Computed values

Task: estimate the PBEsol result for Fe substituting for Ni in CoPt4Ni4 (I4/mmm) (1 in 12).
Answer: D(E) averaged from about 0.4 eV below to about 0.4 eV above EF 1.294 states/eV per atom, near-EF spin polarization -45.97 %, total spin moment ms of the cell 20.61 Bohr magnetons and maximum site-projected spin moment 2.990 Bohr magnetons

Task: estimate the HSE06 result for arsenic-site tin in CoCuAs (P4/nmm) (1-in-8 replacement).
Answer: D(E) averaged from about 0.4 eV below to about 0.4 eV above EF 0.246 states/eV per atom, near-EF spin polarization 15.87 % and maximum site-projected spin moment 1.846 Bohr magnetons

Q: What does HSE06 give for the neutral nitrogen vacancy (site 2 of 3) in Ti8C3N4 (C2/m) (calculated in a cell of 30 atoms)?
A: The D(E) averaged from about 0.4 eV below to about 0.4 eV above EF is 0.373 states/eV per atom.

Task: estimate the r²SCAN result for the neutral boron vacancy in Nb2ScB6 (P-31m) (calculated in a cell of 54 atoms).
Answer: D(E) averaged from about 0.4 eV below to about 0.4 eV above EF 0.185 states/eV per atom

Q: What does r²SCAN give for lead-site tin in Pb2Ti6O (P-3m1) (1-in-6 replacement)?
A: The D(E) averaged from about 0.4 eV below to about 0.4 eV above EF is 0.931 states/eV per atom.

Task: estimate the LDA result for ordered Mo0.5W0.5Fe3Si2 (I4/mmm).
Answer: D(E) averaged from about 0.4 eV below to about 0.4 eV above EF 0.635 states/eV per atom

Q: What does WC give for platinum-site silver in Cu4Au2Pt (I4/mmm) (1-in-4 replacement)?
A: The D(E) averaged from about 0.4 eV below to about 0.4 eV above EF is 0.313 states/eV per atom.

Q: What does vdW-DF-cx give for N substituting for O in Li3SrNb4O12 (Im-3) (1 in 24)?
A: The D(E) averaged from about 0.4 eV below to about 0.4 eV above EF is 0.108 states/eV per atom.

Task: estimate the PBEsol result for a neutral B vacancy in Y3Fe2B2N3 (I4/mmm) (50-atom cell).
Answer: D(E) averaged from about 0.4 eV below to about 0.4 eV above EF 0.303 states/eV per atom, near-EF spin polarization -15.94 %, total spin moment ms of the cell 12.32 Bohr magnetons and maximum site-projected spin moment 1.554 Bohr magnetons

Task: estimate the LDA result for Ga3Mg (Pm-3m) (remark: doubtful).
Answer: D(E) averaged from about 0.4 eV below to about 0.4 eV above EF 0.417 states/eV per atom

Task: estimate the HISS result for nickel-site bismuth in NiPdGe (P4/nmm) (1-in-8 replacement).
Answer: D(E) averaged from about 0.4 eV below to about 0.4 eV above EF 0.326 states/eV per atom

Task: estimate the HSE06 result for Ag8Zn2Ga (C2/m).
Answer: D(E) averaged from about 0.4 eV below to about 0.4 eV above EF 0.233 states/eV per atom

Task: estimate the r2SCAN+rVV10 result for silver-site gold in ZnAg4La (F-43m) (1-in-16 replacement).
Answer: D(E) averaged from about 0.4 eV below to about 0.4 eV above EF 0.441 states/eV per atom

Q: What does r²SCAN give for Si substituting for Rh in CsCl-type RhIn (Pm-3m) (1 in 16)?
A: The D(E) averaged from about 0.4 eV below to about 0.4 eV above EF is 0.459 states/eV per atom.

Q: What does HSE06 give for silicon-site vanadium in TaSi2 (P3112) (1-in-18 replacement)?
A: The D(E) averaged from about 0.4 eV below to about 0.4 eV above EF is 0.264 states/eV per atom.

Task: estimate the vdW-DF2 result for gold-site cadmium in Zn3AuCa (C2/c) (1-in-6 replacement).
Answer: D(E) averaged from about 0.4 eV below to about 0.4 eV above EF 0.456 states/eV per atom